[optPBE-vdW] LaPdGeC (P4/nmm): formation energy per atom = -0.44 eV per atom
[DD-RSH-CAM] LiNaSO₄ (I-4): calculated lowest direct band-gap energy E_dir = 11.37 eV